Computed values

At the HSE06 level, a scandium atom occupying a zirconium lattice site next to a fluorine atom occupying an oxygen lattice site in monoclinic ZrO2 (charge +1, spin 1/2, on the O site with 3 Zr at a mean 2.09 Å, about C1 symmetry, nucleus: Zr with 7 O at 2.05 to 2.24 Å, 2.19 Å from the atom with the most spin) (remark: the isotropic part is numerically unsure by about 3 MHz; the isotropic part lacks core polarization) shows a principal ⁹¹Zr hyperfine value (smallest in size) of 9.57 MHz, a principal ⁹¹Zr hyperfine value (middle in size) of 10.1 MHz and a principal ⁹¹Zr hyperfine value (largest in size) of 11.7 MHz. According to HSE06, a Si dangling bond (backed by three Si) with added S near the interface of SiO2 on Si0.75Ge0.25(001) strained to Si (located in Si0.75Ge0.25, interface 2 at a distance of 0.8 Å) (remark: one site in one model; the site was built around H, so may be tight; a lower structure may be missing; the passivant also bonds to other atoms; the defect moves or rebonds away from this site; a nearby site is lower; not checked against measurements) has a passivation reaction energy (negative if exothermic) exchanging atoms with orthorhombic S8 (Fermi level at mid-gap of Si0.75Ge0.25) of -0.94 eV and a passivation reaction energy (negative if exothermic) from H2S, releasing H2 (Fermi level at mid-gap of Si0.75Ge0.25) of -0.51 eV. According to HSE06, a silicon atom occupying an aluminum lattice site next to a silicon atom occupying an aluminum lattice site in alpha-Al2O3 (R-3c) (charge +1, spin 1/2, about C1 symmetry, nucleus: O with 1 Si at 1.73 Å and 3 Al at 1.89 to 2.10 Å, 1.73 Å from the atom with the most spin) (remark: this charge is never the stable one) has a principal ¹⁷O hyperfine value (smallest in size) of -104 MHz, a principal ¹⁷O hyperfine value (middle in size) of -105 MHz, a principal ¹⁷O hyperfine value (largest in size) of -132 MHz and a core-polarization part of the isotropic ¹⁷O hyperfine coupling of 5.28 MHz. At the harmonic transition-state theory on r2SCAN+rVV10//rev-vdW-DF2 level, the reaction ZrF3* → ZrF2* + F* on Si-terminated ZrSi2(021) (axes c < a < b) (remark: the same calculation in rev-vdW-DF2 missed its lab check on barriers) shows a log10 of the forward rate constant in s⁻¹ (200 °C) of 2.0, a log10 of the forward rate constant in s⁻¹ (300 °C) of 3.9, a log10 of the forward rate constant in s⁻¹ (400 °C) of 5.2 and a log10 of the backward rate constant in s⁻¹ (300 °C, per site at unit coverages) of 6.0. According to PBEsol at r2SCAN's lattice, a vacant arsenic site next to a beryllium atom occupying a gallium lattice site in ZB GaAs (charge state 0, Cs symmetry) has a mean distance from Be to 3 As neighbours (for the defect's Be, 64-site cell, one k-point) of 2.213 Å. At the r2SCAN-D4/SMD//B3LYP-D4 with 12 explicit outer waters level, the aqueous equilibrium [Pd(C3H3O4)(H2O)3]⁺ ⇌ [Pd(C3H2O4)(H2O)2] + H2O + H⁺ (ligand, in any protonation state: malonate) (remark: the same calculation in ωB97M-V/SMD missed its lab check; the method's mean absolute error on like measurements is 2.6 log units) shows a pKa at 25 °C of -1.4. At the r2SCAN level, a tungsten atom occupying a hafnium lattice site next to an aluminum atom occupying a hafnium lattice site in monoclinic HfO2 (q = +1) (remark: such values missed their lab check) shows an initial-state O 1s binding-energy shift from the perfect crystal (one atom 1.0 Å from the defect's centre) of 0.84 eV, an initial-state O 1s binding-energy shift from the perfect crystal (one atom 1.7 Å from the defect's centre) of 0.67 eV, an initial-state O 1s binding-energy shift from the perfect crystal (one atom 2.3 Å from the defect's centre) of -0.06 eV, an initial-state O 1s binding-energy shift from the perfect crystal (one atom 2.5 Å from the defect's centre) of 1.46 eV, an initial-state O 1s binding-energy shift from the perfect crystal (one atom 2.6 Å from the defect's centre) of -0.13 eV and an initial-state O 1s binding-energy shift from the perfect crystal (one atom 2.9 Å from the defect's centre, the lower in value of 2 sorts there) of -0.13 eV. At the HSE06 level, a gallium-vacancy complex in Ge-I (most stable geometry for each charge state) (remark: the spin is unsure; a charge isn't stable at this strain) shows a change in formation energy at -2% biaxial strain in the (001) plane in the most favourable orientation (charge -1, Fermi level at the valence band top) of -331 meV. At the r2SCAN+rVV10 level, the polar orthorhombic Pca21 phase of HfO2 with selenium on 1.56% of the anion sites (Hf32O63Se supercell, zero stress) shows a mean Bader charge of Hf of 2.72 e, a mean Bader charge of O of -1.36 e and a mean Bader charge of Se of -1.03 e. According to r2SCAN on r2SCAN+rVV10 geometries, the reaction Si-O + H2S → Si-SH + H-O of one molecule with one Si-O bond in hydrogen-free silicon oxycarbide glass with 9 atomic percent carbon (simulated as Si42C10O64) (lowest value found among bonds of this type) (remark: the same calculation in r2SCAN+rVV10 missed its lab check on reaction energies; the glass is a bond-switching model) has a reaction energy (from the free gas and the empty glass, negative if favourable) of -0.63 eV. According to LAK on r2SCAN geometries, an O atom (bonded to 1 Ga and 2 Zn; 2.83 Å from the defect) at an O vacancy (charge 0; the missing O was bonded to 2 Ga and 1 Zn; nearest metals Zn at 1.5 Å, Ga at 1.9 Å, Ga at 2.4 Å, Ga at 2.9 Å and Zn at 3.2 Å) in amorphous Ga-Zn oxide (Ga:Zn = 1:2) (remark: such values missed their lab check; a learned potential made the glass; includes a lasting rearrangement of the glass) has a quadrupole coupling C_Q of ¹⁷O of 4.44 MHz. At the binary-encounter-Bethe (BEB) theory on G0W0 levels//ωB97X-D3(BJ) level, gaseous SiHI2 (name: diiodosilyl radical) (remark: not checked against measurements) shows an electron energy at the peak of the ionization cross section of 52 eV. According to DLPNO-CCSD(T)/CBS//B3LYP-D4 plus ωB97M-V/SMD solvation, Si-O bond breaking by F⁻(aq) in SiO2 modeled as a SiF3-OSiH3 cluster (associative pathway, 4 additional explicit waters, etchant concentration 1 mol/L) (remark: this method missed its lab check) has a Gibbs energy barrier at 25 °C (largest rise from the reactants or any minimum reached first) of 45.7 kJ/mol and a log10 of the Eyring rate per bond in s⁻¹ (25 °C, 1 mol/L of etchant) of 4.8. According to r2SCAN+rVV10, the band of the antisymmetric La-O stretch of O bonded to three La and Mo (mixed with the La-O stretch of O bonded to La and Mo; 2 modes per cell) at the reacting site after the step MoO2Cl2 → MoO2Cl* + Cl* on bare hexagonal La2O3(0001) (1.2 nm² cell) (remark: the product may have lower forms) has a mean length of the stretching bonds of 2.355 Å and a Cartesian force constant between the bond's two atoms (along the bond) of 3.5 eV/Å². According to optB88-vdW//rev-vdW-DF2, the reaction Co(CH3N(CH2)CH2CH2N(CH3)CH3)* → Co* + CH3N(CH2)CH2CH2N(CH3)CH3* on Al/Co-terminated CoAl(110) precovered with 2.2 I per nm² (0.91 nm² cell) (remark: this method puts whole depositions too far uphill) has a reaction energy (each species adsorbed separately) of 0.53 eV. At the level of a mean-field microkinetic model on RPBE//rev-vdW-DF2 (worse than guessing on published processes), Cu(111) substrate under thermal ALD of Cu (Cu(hfac)(cod) dose, then O3) (doses: 10 Pa for 2 s then 100 Pa for 10 s, with 5 s purges, cod: 1,5-cyclooctadiene, hfac: hexafluoroacetylacetonate) (remark: this model missed its lab check; the growth of metal is probably false, as such processes give oxides; the precursor already loosens a ligand as it lands; the model has no sink for the precursor's carbon, so any that stays limits growth; saturation is unsure, as dense layers rebuild the surface; no growth of Cu; that may be false, as this functional puts deposition too far uphill) shows a net Cu growth per cycle (400 °C) of 0.00 atoms/nm². According to PBEsol, the band of the O-H stretch of weakly hydrogen-bonded OH bonded to Si (2 modes per cell) at the reacting site before the step B-O-H* + HfCl4 → B-O-HfCl3* + HCl (earlier: BCl3 binds at O-H and loses Cl as HCl, then H2O replaces the grafted group's Cl with OH, releasing HCl (twice)) on SiO2(101) (α-cristobalite, 4.9 single silanols/nm²) (computational cell 1.6 nm² in area) (remark: not checked against measurements; rough, from few k-points) has an infrared intensity (per cell, summed over both in-plane directions) of 960 km/mol. According to PBEsol on r2SCAN+rVV10 geometries, (La, Al) co-substituted perovskite BaTiO3 (6 La on Ba sites and 6 Al on Ti sites per 8 formula units) (one quasi-random cell, stress-free, space group Ama2, pseudocubic axes a ≤ b ≤ c) (remark: not checked against measurements) has a mean Born effective charge of Al along a of 2.97 e, a mean Born effective charge of Al along b of 3.24 e, a mean Born effective charge of Al along c of 3.24 e, a mean Born effective charge of Ti along a of 6.73 e, a mean Born effective charge of Ti along b of 5.41 e and a mean Born effective charge of Ti along c of 5.41 e. At the HSE06 on r2SCAN geometries level, a Ga atom (neighbours O at 1.77, 1.81, 1.86 and 1.90 Å; nearest metal Ga at 2.82 Å; 5.41 Å from the defect) at an O vacancy holding one H (charge 0; as H on metal; the missing O was bonded to 3 Ga; nearest metals Ga at 1.5 Å, Ga at 2.0 Å, Ga at 3.0 Å, Ga at 3.2 Å and Ga at 3.3 Å) in a-Ga2O3 (remark: not checked against measurements; a learned potential made the glass; this method's Ga and In couplings were 30 to 70% too small in two measured radicals; the isotropic part lacks core polarization; this form is never the stable one in HSE06) shows an isotropic ⁶⁹Ga hyperfine coupling of 50.3 MHz, a principal ⁶⁹Ga hyperfine value (smallest in size) of 48.5 MHz, a principal ⁶⁹Ga hyperfine value (middle in size) of 48.6 MHz and a principal ⁶⁹Ga hyperfine value (largest in size) of 53.7 MHz. According to HSE06 on r2SCAN geometries, an H atom (of a hydroxyl; nearest O at 0.979 and 2.02 Å; its O has Ga at 2.21 Å (which has 5 O), In at 2.22 Å (5 O), In at 2.32 Å (5 O)) at an O vacancy holding two H (charge +2; as one H on metal and a hydroxyl; the missing O was bonded to 3 In; nearest metals In at 2.1 Å, In at 2.1 Å, In at 2.2 Å, In at 3.0 Å and In at 3.5 Å) in amorphous In-Ga-Zn oxide (In:Ga:Zn = 4:1:1) (remark: such values missed their lab check, which had only other elements; a learned potential made the glass; the structure isn't a minimum in HSE06) has a quadrupole coupling C_Q of ²H of 0.259 MHz and a field-gradient asymmetry η of 0.06. At the harmonic transition-state theory on r2SCAN+rVV10//rev-vdW-DF2 level, CH3CH2CCH(ads) → CH3CH2CC(ads) + H(ads) on CoSi2(110) with mixed Co/Si termination (remark: the same calculation in rev-vdW-DF2 missed its lab check on barriers) shows a log10 of the forward rate constant in s⁻¹ (200 °C) of -4.8, a log10 of the forward rate constant in s⁻¹ (300 °C) of -1.6, a log10 of the forward rate constant in s⁻¹ (400 °C) of 0.6, a log10 of the backward rate constant in s⁻¹ (300 °C, per site at unit coverages) of 4.8 and a log10 of the reaction probability per collision from the gas (300 °C) of 0.0. According to r2SCAN+rVV10, the etch step (*Ge)(*Si)GeF2 + HF(g) → (*Ge)GeF3 + *SiH (HF breaking the Ge-Si back bond; once the site has reacted with 1 HF) on H/Si0.5Ge0.5(100)-(2×1) at a coverage of one H on each dimer atom (at the Ge coordinated before reaction to two F (1.75, 1.77 Å), one Si (2.39 Å) and one Ge (2.43 Å), the 2.39 Å bond breaking, 1.22 nm² cell) (remark: not checked against measurements; one random arrangement of the alloy) has an adsorption energy before reaction (negative if bound) of -0.45 eV and a reaction energy (from the separated reactants to the product) of -0.30 eV. According to DD-PBE0 on HSE06 geometries, Tc on Ga's site in InGaZnO4 (P2/m) (Ga and Zn ordered in rows, charge +1, spin 3/2, about Cs symmetry, nucleus: Ga with 5 O at 1.86 to 2.21 Å, 3.41 Å from the atom with the most spin, mean of 2 alike) has a quadrupole coupling eQVzz/h of ⁶⁹Ga of 13.6 MHz and a net spin on the atom (in its Voronoi cell) of 0.012 electrons. According to HSE06, Rh on Ti's site in rutile TiO2 (P42/mnm) (charge 0, spin 1/2, about C2h symmetry, nucleus: O with 3 Ti at 1.94 to 1.98 Å, 4.08 Å from the atom with the most spin, mean of 4 alike, the higher in isotropic coupling's size of 2 such) has an isotropic ¹⁷O hyperfine coupling a of -0.69 MHz, an axial ¹⁷O hyperfine coupling b (A∥ = a + 2b) of -0.75 MHz, a quadrupole coupling eQVzz/h of ¹⁷O of 1.70 MHz, a field-gradient asymmetry η of 0.85, a net spin on the atom (in its Voronoi cell) of 0.004 electrons and a net p spin on the atom (in its PAW sphere) of 0.003 electrons.